Computed values

| formula | space group | system | functional | result |
|---|---|---|---|---|
| cuprous iodide (CuI) | #164 | (10-12) surface plane | r2SCAN+D4 | specific surface energy 0.17 J/m2 |
| Ti3Sn2B4 | #71 | - | DFT-r2SCAN | atomic volume 13.3 Å³ per atom |